DFT results

Q: What does r2SCAN give for the neutral carbon vacancy in GaV4MgC2 in P-6m2 (32-atom cell)?
A: The density of states N(E) averaged over approximately EF ± 0.4 eV is 0.719 states/eV per atom.

Q: What does r2SCAN give for Nb substituting for V in C15 TaV2 in Fd-3m (1 in 16)?
A: The density of states N(E) averaged over approximately EF ± 0.4 eV is 1.220 states/eV per atom.

Task: estimate the mBEEF result for chlorine substituting for tellurium in wurtzite MgTe (1 in 18) (remark: doubtful: the moment doesn't fit the electron count, so bands are partly filled on this k-mesh).
Answer: net spin magnetization integrated over the cell 0.742 Bohr magnetons and maximum local spin moment 0.023 Bohr magnetons

Q: What does PBEsol give for a (0001) film of Hf2Se (about 12 Å thick, with Sn for the outermost Hf)?
A: The theoretical electronic band gap is 0.0 eV.

Q: What does HISS give for cadmium substituting for gold in AuBa2 in P-3m1 (1 in 9)?
A: The density of states N(E) averaged over approximately EF ± 0.4 eV is 0.758 states/eV per atom.

Q: What does r2SCAN give for In2FeS4 (101) in I-42m (4.9 Å film)?
A: The magnetic moment is 0.6 Bohr magnetons per atom.

Task: estimate the PET-OMat-S (machine-learned potential) result for a neutral titanium-on-niobium antisite defect in NbTiF6 in Fm-3m (32-atom cell, from the pure elements).
Answer: formation energy E_f -2.7 eV

Q: What does r2SCAN+rVV10 give for β-As2Te3?
A: The theoretical largest energy gap near the Fermi level is 0.279 eV and the theoretical HOMO-LUMO gap is 0.279 eV.
Experimentally, As2Te3 (monoclinic, C2/m) has a band gap of 1.0 eV (0 K).